We ran PET-MAD-S 1.6 (machine-learned potential) on Cu₂PbSe₂Te in Imm2 and found that its B_0 is 53 GPa.
When KRb₅Cu₂Br₄ in C2/m (same cell size and shape as KRb₅Au₂Br₄) is calculated with HSE, the B_0 is 11 GPa.
When Y6ScInN8 in P2/m is calculated with PET-OMat-S (machine-learned potential), the B_0 is 157 GPa.
We ran PET-OMat-S (machine-learned potential) on Co₅Ga₆ in Immm and found that its B_0 is 150 GPa.
We ran PET-MAD-S 1.6 (machine-learned potential) on Cu₄Al₃ in R3 and found that its B_0 is 115 GPa.
We ran LDA on MnPtNi₂ in P4/mmm and found that its B_0 is 243 GPa.
When Cs3NbO4 in I-42m is calculated with GGA-PBEsol, the B_0 is 29 GPa.
When BaCa₂Cu₂Si₂ in R3̄m is calculated with MACE-MPA-0 (machine-learned potential), the B_0 is 26 GPa.
When W2CrMo in P4/mmm is calculated with MACE-MPA-0 (machine-learned potential), the B_0 is 352 GPa.
We ran r²SCAN on IrCo₄Ni₃ in P3m1 and found that its B_0 is 227 GPa.
We ran MACE-MPA-0 (machine-learned potential) on Ta₃Ti₃In₂ in I4mm and found that its B_0 is 133 GPa.
We ran MACE-MPA-0 (machine-learned potential) on AlB₃NP₃ in Pm and found that its B_0 is 140 GPa.
When Rb₂GeBr₃Cl₂I in Cm is calculated with PET-OMat-S (machine-learned potential), the B_0 is 8 GPa.
We ran r²SCAN on SrSbO3 in C2/m and found that its B_0 is 142 GPa.
We ran MACE-MPA-0 (machine-learned potential) on MoPd4 in R-3m and found that its B_0 is 172 GPa.
We ran EAM (force field) on Co2Ni7 in P-31m and found that its B_0 is 179 GPa.
When TiFe₄In in F4̄3m is calculated with GGA-PBEsol (remark: doubtful), the B_0 is 178 GPa.
When ZrSeHBr in R3m is calculated with rev-vdW-DF2, the B_0 is 42 GPa.
When Co4PdNi in P-6m2 is calculated with GGA-PBEsol, the B_0 is 228 GPa.
When Li2Al2SeS3 in Amm2 (P1 order with 50% unlike pairs) is calculated with PET-OMAD-S (machine-learned potential), the B_0 is 40 GPa.
We ran SevenNet-0 (machine-learned potential) on Ti2RuAl2 in R3m and found that its B_0 is 125 GPa.
When MnCo in Cmmm is calculated with MEAM (force field) (remark: not the ground state), the B_0 is 174 GPa.
We ran r²SCAN on RbBeAs in P6₃/mmc and found that its B_0 is 41 GPa.
When Fe₄Pd₄Co₅ in I4/m is calculated with PET-OMat-S (machine-learned potential), the B_0 is 166 GPa.